Relaxed structures from a DFT study of Hf on Al's site next to Zn on Al's site in AlN (P63mc)

They can include metastable forms, forms that only their symmetry keeps from distorting, and reference structures, such as a clean host or a free molecule. Many lattices were held, and may come from another functional. Learned potentials proposed many of the starting structures, and made any amorphous part.

A supercell with the defect (78 Al, 1 Hf, 80 N and 1 Zn atoms, charge +1, net moment 1 μB), relaxed in HSE06:
160
Lattice="-12.4285 0 0 6.2142 -5.3817 9.9579 -1.5536 13.4542 0" pbc="T T T"
Al -12.417 1.8 0.009
Al -6.269 1.831 0.006
Al -3.053 1.827 0.005
Al -4.665 4.495 0.009
Al -1.545 4.496 0.007
Al -10.878 9.866 0.023
Al -6.213 12.492 0.008
Al -3.106 12.551 0.009
N -10.89 -0.882 1.887
N -7.755 -0.884 1.888
N -4.66 -0.901 1.903
N -1.556 -0.896 1.904
N -9.322 1.795 1.898
N -6.211 1.8 1.899
N -3.107 1.794 1.899
N -0.005 1.8 1.902
N -10.877 4.479 1.899
N -7.765 4.479 1.895
N -4.661 4.487 1.903
N -1.557 4.479 1.9
N -9.318 7.154 1.887
N -6.214 7.173 1.897
N -3.11 7.173 1.897
N -0.006 7.156 1.893
N -7.754 9.87 1.886
N -4.662 9.868 1.891
N -1.57 9.872 1.891
N -10.879 9.866 1.98
Al -9.277 8.939 2.434
Al -0.05 8.94 2.446
Al -10.877 11.717 2.435
Al -10.881 0.913 2.486
Al -7.767 0.909 2.486
Al -4.66 0.898 2.488
Al -1.551 0.897 2.492
Al -9.32 3.59 2.488
Al -6.211 3.597 2.493
Al -3.111 3.592 2.493
Al -0.003 3.592 2.493
Al -10.875 6.269 2.48
Al -7.758 6.267 2.485
Al -4.661 6.279 2.492
Al -1.566 6.267 2.487
Al -6.204 8.965 2.482
Al -3.12 8.964 2.482
Al -7.77 11.658 2.485
Al -4.655 11.655 2.491
Al -1.557 11.664 2.482
N -9.321 -1.642 4.341
N -9.198 8.896 4.341
N -6.221 -1.798 4.389
N -3.108 -1.795 4.389
N 0.004 -1.787 4.384
N -7.754 0.934 4.383
N -4.662 0.893 4.387
N -1.557 0.902 4.389
N 1.542 0.935 4.384
N -9.318 3.595 4.387
N -6.205 3.588 4.39
N -3.117 3.576 4.39
N -0.007 3.599 4.392
N -1.585 6.247 4.384
N -7.745 6.251 4.387
N -4.661 6.271 4.391
N 1.558 6.281 4.383
N -0.131 8.893 4.362
N -6.192 8.958 4.381
N -3.139 8.958 4.379
Hf 1.557 9.871 4.918
Al -4.657 -0.895 4.979
Al -1.561 -0.888 4.98
Al -7.733 -0.832 4.984
Al 1.519 -0.832 4.981
Al -9.321 1.808 4.977
Al -6.2 1.808 4.984
Al -3.113 1.79 4.984
Al -0.012 1.812 4.98
Al -7.756 4.468 4.983
Al -4.659 4.483 4.985
Al -1.571 4.466 4.987
Al 1.555 4.478 4.979
Al -9.286 7.113 4.98
Al -0.037 7.097 4.982
Al -6.204 7.166 4.981
Al -3.119 7.168 4.982
Al -7.703 9.863 4.984
Al -4.665 9.866 4.983
Al -1.634 9.875 4.984
N -6.199 -3.59 6.876
N -3.124 -3.585 6.878
N -0.103 -3.525 6.863
N 3.202 -3.531 6.936
N -7.757 -0.877 6.876
N -4.663 -0.898 6.875
N -1.565 -0.878 6.875
N 1.555 -0.89 6.875
N -6.209 1.801 6.884
N -3.116 1.793 6.884
N -0.002 1.795 6.877
N 3.11 1.79 6.875
N -7.762 4.478 6.885
N -4.662 4.485 6.889
N -1.57 4.461 6.887
N 1.565 4.466 6.876
N 0 7.051 6.862
N -9.316 7.172 6.876
N -6.212 7.172 6.885
N -3.112 7.174 6.886
Zn -0.043 8.943 7.371
Al -6.211 -1.792 7.468
Al -3.108 -1.791 7.465
Al -0.014 -1.772 7.467
Al 3.118 -1.74 7.499
Al -7.761 0.912 7.471
Al -4.662 0.893 7.468
Al -1.558 0.906 7.466
Al 1.552 0.909 7.469
Al -6.209 3.59 7.481
Al -3.119 3.58 7.48
Al 0 3.587 7.463
Al 3.112 3.58 7.466
Al -7.761 6.27 7.469
Al -4.661 6.274 7.478
Al -1.567 6.255 7.467
Al 1.563 6.255 7.467
Al -6.208 8.967 7.471
Al -3.13 8.973 7.468
Al 3.153 8.953 7.5
N -4.661 -4.482 9.368
N -1.564 -4.481 9.368
N 4.676 -4.49 9.384
N -6.217 -1.794 9.367
N -3.107 -1.792 9.367
N -0.002 -1.779 9.366
N 3.11 -1.774 9.382
N -4.664 0.891 9.367
N -1.553 0.901 9.365
N 1.553 0.9 9.366
N 4.66 0.9 9.367
N -6.211 3.59 9.391
N -3.118 3.586 9.392
N 0.002 3.587 9.364
N 3.109 3.583 9.365
N -7.771 6.279 9.366
N -4.662 6.275 9.391
N -1.559 6.271 9.367
N 1.562 6.271 9.367
N 1.551 -4.486 9.557
Al -3.109 1.78 9.948
Al -1.55 4.477 9.946
Al 4.652 4.486 9.95
Al -6.224 7.181 9.948
Al -3.102 7.181 9.949
Al -3.115 -3.583 9.957
Al -4.661 -0.9 9.956
Al -1.559 -0.888 9.954
Al -6.214 1.785 9.952
Al 0 1.794 9.954
Al 3.106 1.792 9.956
Al 1.558 4.474 9.952
